## Ga-doped, O-deficient tetragonal Hf₀.₂₅Zr₀.₇₅O₂ (P42/nmc) with Ga on 12.5% of cation sites and compensating vacancies on 3.12% of O sites, no applied stress, one SQS realization with cell contents Zr₂₁Hf₇Ga₄O₆₂
PBEsol results
remark: not checked against measurements; the tetragonal cell is distorted, and is tetragonal only on average
shortest edge of the pseudocubic cell: 5.051 Å
middle edge of the pseudocubic cell: 5.076 Å
longest edge of the pseudocubic cell: 5.136 Å

## Be:HfO₂ in the non-polar Pbcn phase, with Be on 3.12% of cation sites and compensating V_O on 1.56% of O sites, epitaxial constraint: polar phase (111), biaxial strain +2%, orientation of lowest energy for this phase, 1 SQS, Hf₃₁BeO₆₃
PBEsol results
remark: not checked against measurements
shortest edge of the pseudocubic cell: 5.001 Å
middle edge of the pseudocubic cell: 5.165 Å
longest edge of the pseudocubic cell: 5.530 Å

## orthorhombic (oIII, Pca2_1) HfO₂ with 3.12% of its oxygen sites left vacant without charge compensation, epitaxially constrained to the polar phase's +2% biaxially strained (001) plane, in its own most stable orientation, Hf₃₂O₆₂ cell
r2SCAN results
remark: not checked against measurements
shortest edge of the pseudocubic cell: 4.967 Å
middle edge of the pseudocubic cell: 5.128 Å
longest edge of the pseudocubic cell: 5.350 Å

## antipolar orthorhombic (Pbca) Hf0.5Zr0.5O2 with Ca on 6.25% of the cation sites and Ta on 12.5% of the cation sites, stress-free, one quasi-random Hf13Zr13Ta4Ca2O64 cell
PBEsol results
remark: not checked against measurements
shortest edge of the pseudocubic cell: 5.004 Å
middle edge of the pseudocubic cell: 5.062 Å
longest edge of the pseudocubic cell: 5.232 Å

## tetragonal (P42/nmc) ZrO2 with Y on 3.12% of the cation sites, Gd on 3.12% of the cation sites and compensating vacancies on 1.56% of the O sites, stress-free, one quasi-random Zr30YGdO63 cell
PBEsol results
remark: not checked against measurements
shortest edge of the pseudocubic cell: 5.086 Å
middle edge of the pseudocubic cell: 5.094 Å
longest edge of the pseudocubic cell: 5.161 Å

## Hf₀.₅Zr₀.₅O₂ with the antipolar Pbca structure, epitaxial constraint: polar phase (011), biaxial strain -2%, orientation of lowest energy for this phase, 1 SQS, Hf₁₆Zr₁₆O₆₄
PBEsol results
remark: not checked against measurements
shortest edge of the pseudocubic cell: 5.014 Å
middle edge of the pseudocubic cell: 5.050 Å
longest edge of the pseudocubic cell: 5.137 Å

## tetragonal (P42/nmc) Hf0.5Zr0.5O2 with Sr on 3.12% of the cation sites and Ta on 6.25% of the cation sites, stress-free, one quasi-random Zr15Hf14Ta2SrO64 cell
PBEsol results
remark: not checked against measurements; the tetragonal cell is distorted, and is tetragonal only on average
shortest edge of the pseudocubic cell: 5.090 Å
middle edge of the pseudocubic cell: 5.095 Å
longest edge of the pseudocubic cell: 5.157 Å

## monoclinic (P21/c) HfO2 with Ba on 3.12% of the cation sites and Mo on 3.12% of the cation sites, stress-free, one quasi-random Hf30BaMoO64 cell
HSE06 results
remark: not checked against measurements
shortest edge of the pseudocubic cell: 5.154 Å
middle edge of the pseudocubic cell: 5.193 Å
longest edge of the pseudocubic cell: 5.320 Å

## Al-doped monoclinic ZrO₂ (P21/c) with Al on 12.5% of cation sites and charge-compensating vacancies on 3.12% of O sites, epitaxial constraint: polar phase (001), biaxial strain 0%, orientation of lowest energy for this phase, 1 SQS, Zr₂₈Al₄O₆₂
r2SCAN+rVV10 results
remark: not checked against measurements
shortest edge of the pseudocubic cell: 5.027 Å
middle edge of the pseudocubic cell: 5.242 Å
longest edge of the pseudocubic cell: 5.243 Å

## antipolar orthorhombic (Pbca) HfO2 with Y on 6.25% of the cation sites and compensating vacancies on 1.56% of the O sites, clamped to the polar phase's (001) plane at +3% biaxial strain, in its own lowest orientation, one quasi-random Hf30Y2O63 cell
r2SCAN+rVV10 results
remark: not checked against measurements
shortest edge of the pseudocubic cell: 4.904 Å
middle edge of the pseudocubic cell: 5.185 Å
longest edge of the pseudocubic cell: 5.402 Å

## polar Pca2₁ phase of HfO₂ with 6.25 cat.% Sc and compensating vacancies on 1.56% of O sites, epitaxial constraint: polar phase (111), biaxial strain -2%, orientation of lowest energy for this phase, 1 SQS, Hf₃₀Sc₂O₆₃
r2SCAN results
remark: not checked against measurements
shortest edge of the pseudocubic cell: 5.002 Å
middle edge of the pseudocubic cell: 5.038 Å
longest edge of the pseudocubic cell: 5.191 Å

## monoclinic (P21/c) HfO2 with Ba on 6.25% of the cation sites and compensating vacancies on 3.12% of the O sites, clamped to the polar phase's (111) plane at +2% biaxial strain, in its own lowest orientation, one quasi-random Hf30Ba2O62 cell
LDA results
remark: not checked against measurements; the monoclinic phase is strongly distorted
shortest edge of the pseudocubic cell: 5.067 Å
middle edge of the pseudocubic cell: 5.145 Å
longest edge of the pseudocubic cell: 5.353 Å

## Al-doped antipolar orthorhombic Pbca Hf₀.₇₅Zr₀.₂₅O₂ with 12.5% Al on the cation sites and 3.12% charge-compensating O vacancies on the O sites, no applied stress, one SQS realization with cell contents Hf₂₁Zr₇Al₄O₆₂
PBEsol results
remark: not checked against measurements
shortest edge of the pseudocubic cell: 4.997 Å
middle edge of the pseudocubic cell: 5.062 Å
longest edge of the pseudocubic cell: 5.158 Å

## antipolar orthorhombic (Pbca) HfO2 with La on 12.5% of the cation sites and compensating vacancies on 3.12% of the O sites, clamped to the polar phase's (001) plane at -2% biaxial strain, in its own lowest orientation, one quasi-random Hf28La4O62 cell
PBEsol results
remark: not checked against measurements
shortest edge of the pseudocubic cell: 4.989 Å
middle edge of the pseudocubic cell: 5.156 Å
longest edge of the pseudocubic cell: 5.292 Å

## monoclinic (P21/c) HfO2 with Sr on 3.12% of the cation sites and Nb on 6.25% of the cation sites, stress-free, one quasi-random Hf29Nb2SrO64 cell
LDA results
remark: not checked against measurements
shortest edge of the pseudocubic cell: 5.056 Å
middle edge of the pseudocubic cell: 5.151 Å
longest edge of the pseudocubic cell: 5.215 Å

## monoclinic (P21/c) ZrO₂ with Se on 3.12% of the anion sites, variable-cell relaxation to zero stress, Zr₃₂O₆₂Se₂ supercell
r2SCAN+rVV10 results
remark: not checked against measurements
shortest edge of the pseudocubic cell: 5.157 Å
middle edge of the pseudocubic cell: 5.251 Å
longest edge of the pseudocubic cell: 5.300 Å